Compound & Symmetry & Case & Functional & Remark & Result \\
\hline
Ti2CuAl3 & P63/mmc & +2.4% shear strain between [11-20] and [0001] & EAM (force field) & doubtful: it relaxed to a cell whose proportions differ from the given one's by over 8% & elastic strain energy 0.562 meV per atom; shear stress σs 0.474 GPa \\
cubic Xe & Im-3m & - & r²SCAN+D3(BJ) & doubtful & hole effective mass mh* harmonically averaged over directions 1.596 m_e \\
monoclinic As3 P1 Pb2 Zn2 & C2 & - & vdW-DF-cx & - & density of states within about 0.2 eV of the Fermi energy 0.052 states/eV per atom \\
TiP2O6F2 & P-3 & - & rSCAN & - & theoretical lowest direct bandgap 3.381 eV \\
PuPt3 & P4/mmm & - & PBEsol & not the ground state & total magnetic moment per atom 0.0 μB per atom \\
tetragonal ordered MnIn0.5Al0.5 & P4/mmm & - & MACE-MPA-0 (machine-learned potential) & - & single-crystal elastic constant C44 86.09 GPa; Poisson's ratio (Voigt–Reuss–Hill average) 0.288; aggregate compressional wave velocity VP 5.152 km s⁻¹; transverse elastic wave velocity in the polycrystal 2.809 km s⁻¹; elastic Debye temperature θD 376.1 K \\
tetragonal Ba1 Rh2 Sb2 & I4/mmm & - & PET-MAD-S 1.6 (machine-learned potential) & - & atomic volume 25 Å3/atom \\
CaCo2Si2 & I4/mmm & - & HSE06 & - & atomic volume 15 Å3/atom \\